amorphous Ga₂O₃ (a-Ga₂O₃), O atom (bonded to 3 Ga at 1.85 to 1.91 Å) (the lower in coupling of 2 such), defect-free, quenched sample 1 / r2SCAN with semicore states (remark: such values missed their lab check; a learned potential made the glass) / ¹⁷O QCC (C_Q): 5.35 MHz
low-density a-InGaZnO₄ (ρ = 5.53 g/cm³), O atom (bonded to 3 In and 1 Zn at 2.00 to 2.17 Å), defect-free, quenched sample 1 / DFT (r2SCAN) (remark: such values missed their lab check; a learned potential made the glass; the sign means little, as η is near 1) / ¹⁷O QCC (C_Q): -1.72 MHz / electric field gradient asymmetry parameter: 0.94